Calculated properties

Formula; System; Functional; Remark; Result
the gas-phase dissociative ionization e⁻ + Zr(NH2)4 → Zr(NH2)3⁺ + NH2 + 2 e⁻; -; r2SCAN-D4//ωB97X-D3(BJ); not checked against measurements; Eth (thermochemical, 0 K) 9.76 eV
a-In–Ga–Zn–O with cation ratio In:Ga:Zn = 4:2:3; "Zn atom (bonded to 4 O; to 5 O without the defect; 2.93 Å from the defect) at an O vacancy holding one H (charge -1; as H on metal; the missing O was bonded to 1 In, 1 Ga and 2 Zn; nearest metals Ga at 1.7 Å, Zn at 2.1 Å, In at 2.5 Å, Zn at 2.9 Å and Zn at 3.5 Å)"; HSE06 on r2SCAN geometries; "such values missed their lab check; a learned potential made the glass; it may ionize in a larger cell; metals trap two of the electrons, and in HSE06 such forms are almost never as stable as charge +1; the sign means little, as η is near 1"; ⁶⁷Zn NQCC (C_Q) -20.9 MHz